Simulation summary

DFT-PBE gives Ti2N2S (space group Cmc21) an average ε_∞ of 7.811.
DFT-PBE gives MgZnSi2O6 (space group R3) an average ε_∞ of 3.492, a long-wavelength index of refraction (isotropic average) of 1.869 and an optical birefringence (extraordinary minus ordinary) of 0.003.
DFT-PBEsol gives MgZnS2 (space group Cm) an average ε_∞ of 4.964 and a long-wavelength index of refraction (isotropic average) of 2.228.
revPBE+D3(BJ) gives MgZnSe2 (space group R-3m) (remark: doubtful) an average ε_∞ of 8.821 and a long-wavelength index of refraction (isotropic average) of 2.970.
AM05 gives TiGeSi2O8 (space group C2) an average ε_∞ of 2.673 and a long-wavelength index of refraction (isotropic average) of 1.635.
DFT-PBE gives BaPbZrSnO6 (space group F-43m) an average ε_∞ of 5.571, a long-wavelength index of refraction (isotropic average) of 2.360 and an optical birefringence (extraordinary minus ordinary) of 0.000.
DFT-PBEsol gives Au4Br3Cl (space group Imm2) an average ε_∞ of 5.742 and a long-wavelength index of refraction (isotropic average) of 2.396.
DFT-PBEsol gives cubic SrTiO3 (space group Pm-3m) an average ε_∞ of 6.359, a long-wavelength index of refraction (isotropic average) of 2.522 and an optical birefringence (extraordinary minus ordinary) of 0.000. In the lab, it shows an electronic permittivity of 5.2 (perovskite) and a refractive index of 2.409 (single crystal, at 589 nm). In the lab, SrTiO3 (phase not stated) shows a size of the birefringence of 0.001 (single crystal, 99% 18O-substituted, ferroelectric, approximate low-temperature maximum, zero field, rotating analyzer).
DFT-PBEsol predicts that Al3InGa2P3As3 (space group Cm) (remark: doubtful) has an average ε_∞ of 10.40 and a long-wavelength index of refraction (isotropic average) of 3.225.
DFT-PBEsol gives thenardite (disodium sulfate) (space group Fddd) an average ε_∞ of 2.280 and a long-wavelength index of refraction (isotropic average) of 1.510. When it is measured, the refractive index is 1.484 (orthorhombic).
DFT-PBE gives antifluorite dirubidium selenide an average ε_∞ of 3.337, a long-wavelength index of refraction (isotropic average) of 1.827 and an optical birefringence (extraordinary minus ordinary) of 0.000.
DFT-PBEsol gives Sc2AlInN4 (space group Cm) an average ε_∞ of 8.700.
DFT (r2SCAN) gives Zr3Si3N8 (space group Pm) an average ε_∞ of 5.590 and a long-wavelength index of refraction (isotropic average) of 2.364.
DFT-PBEsol predicts that La2S2Te (space group Fmmm) (remark: doubtful) has an average ε_∞ of 9.447 and a long-wavelength index of refraction (isotropic average) of 3.074.
DFT (r2SCAN) predicts that ScAlN2 (space group R-3m) has an average ε_∞ of 7.104.
DFT-PBE predicts that Al2SbAs (space group Pmc2_1) (remark: doubtful) has an average ε_∞ of 10.95 and a long-wavelength index of refraction (isotropic average) of 3.309.
PBE+D3(BJ) gives cubic rubidium hexabromotellurate(IV) an average ε_∞ of 3.738, a long-wavelength index of refraction (isotropic average) of 1.933 and an optical birefringence (extraordinary minus ordinary) of 0.000.
r²SCAN+D4 gives AlBP2 (space group Cm) an average ε_∞ of 8.952.
PBE+D3 predicts that MgO (magnesium monoxide) (space group Fm-3m) has an average ε_∞ of 3.231, a long-wavelength index of refraction (isotropic average) of 1.798 and an optical birefringence (extraordinary minus ordinary) of 0.000. When it is measured, the electronic permittivity is 2.95 (square of refractive index) and the refractive index is 1.74 (periclase, visible light).
DFT-PBE gives ZrP2S6 (space group P4_2/m) an average ε_∞ of 6.102 and a long-wavelength index of refraction (isotropic average) of 2.470.
DFT-PBE gives Ca2WSeO8 (space group I-4) an average ε_∞ of 3.555, a long-wavelength index of refraction (isotropic average) of 1.885 and an optical birefringence (extraordinary minus ordinary) of -0.018.
DFT-PBE predicts that CsRbPtCl3Br3 (space group R3m) has an average ε_∞ of 3.255.
DFT-PBEsol predicts that Mg2ZnHgSTe3 (space group Pmm2) (remark: doubtful) has an average ε_∞ of 8.441 and a long-wavelength index of refraction (isotropic average) of 2.905.
DFT-PBEsol predicts that Hf2ZrSnO8 (space group Pmmm) has an average ε_∞ of 4.729 and a long-wavelength index of refraction (isotropic average) of 2.175.
DFT-PBEsol gives RbKTc2O8 (space group I-4) an average ε_∞ of 2.777, a long-wavelength index of refraction (isotropic average) of 1.667 and an optical birefringence (extraordinary minus ordinary) of 0.037.
DFT (LDA) predicts that Cs2PdHgCl6 (space group I4/mmm) has an average ε_∞ of 4.411 and a long-wavelength index of refraction (isotropic average) of 2.100.
DFT-PBEsol predicts that AlTaO4 (space group Cmmm) has an average ε_∞ of 4.699 and a long-wavelength index of refraction (isotropic average) of 2.168.
DFT-PBE gives YLuV2O8 (space group I-4) an average ε_∞ of 5.021, a long-wavelength index of refraction (isotropic average) of 2.241 and an optical birefringence (extraordinary minus ordinary) of -0.115.
PBE+U+D3(BJ) predicts that Zn2TeS (space group P-4m2) (remark: doubtful) has an average ε_∞ of 7.360.
DFT-PBEsol gives BaSr3Te4 (space group Pm-3m) an average ε_∞ of 6.295, a long-wavelength index of refraction (isotropic average) of 2.509 and an optical birefringence (extraordinary minus ordinary) of 0.000.
DFT (r2SCAN) predicts that AcOCl (actinium oxychloride) (space group P4/nmm) has an average ε_∞ of 3.770, a long-wavelength index of refraction (isotropic average) of 1.942 and an optical birefringence (extraordinary minus ordinary) of -0.036.
DFT-PBE gives GaAlO3 (space group R3c) an average ε_∞ of 3.836, a long-wavelength index of refraction (isotropic average) of 1.958 and an optical birefringence (extraordinary minus ordinary) of -0.028.